Calculated properties

clean MgO(100), reaction Mg* + B(CH3)3(g) → [1 B in Mg's place, with 1 CH3 adsorbed]* + Mg(CH3)2(g) at a top Mg atom (originally bonded to 5 O), 1.41 nm² cell
functional: r2SCAN+rVV10
remark: not checked against measurements
conversion reaction energy: 4.38 eV

clean β-Ga2O3(010) surface, reaction Ga* + BF3(g) → [1 B in Ga's place]* + GaF3(g) at a top Ga atom (originally bonded to 3 O), 1.37 nm² cell
functional: r2SCAN+rVV10
remark: not checked against measurements; the surface is metastable, as it has a lower form
conversion reaction energy: 0.75 eV

clean surface of amorphous HfO2, reaction Hf* + 2 BF3(g) → [2 B in Hf's place, with 2 F adsorbed]* + HfF4(g) at a top Hf atom (originally bonded to 5 O), 1.19 nm² cell
functional: r2SCAN+rVV10
remark: not checked against measurements; one patch of a glass that a learned potential made
conversion reaction energy: -2.46 eV

bare α-Al2O3(0001), reaction Al* + SiBr4(g) → [1 Si in Al's place, with 1 Br adsorbed]* + AlBr3(g) at a top Al atom (originally bonded to 3 O), 1.37 nm² cell
functional: ωB97M-V//r2SCAN+rVV10
remark: not checked against measurements
conversion reaction energy: -1.98 eV

(110)-oriented rutile TiO2 with a bare surface, reaction Ti* + 2 BBr3(g) → [2 B in Ti's place, with 2 Br adsorbed]* + TiBr4(g) at a top Ti atom (originally bonded to 5 O), 1.15 nm² cell
functional: rev-vdW-DF2//r2SCAN+rVV10
remark: not checked against measurements; sensitive to the slab's thickness
conversion reaction energy: -3.65 eV

bare bixbyite In2O3(111), reaction In* + ZrCl4(g) → [1 Zr in In's place, with 1 Cl adsorbed]* + InCl3(g) at a top In atom (originally bonded to 5 O), 1.78 nm² cell
functional: RPBE//r2SCAN+rVV10
remark: not checked against measurements
conversion reaction energy: -1.64 eV

clean w-ZnO(10-10), reaction Zn* + MoF6(g) → [1 Mo in Zn's place, with 4 F adsorbed]* + ZnF2(g) at a top Zn atom (originally bonded to 3 O), 1.34 nm² cell
functional: r2SCAN+rVV10
remark: not checked against measurements
conversion reaction energy: -1.48 eV

(111)-oriented bixbyite Y2O3 with a clean surface, reaction Y* + HfCl4(g) → [1 Hf in Y's place, with 1 Cl adsorbed]* + YCl3(g) at a top Y atom (originally bonded to 5 O), 1.94 nm² cell
functional: r2SCAN+rVV10
remark: not checked against measurements
conversion reaction energy: -2.01 eV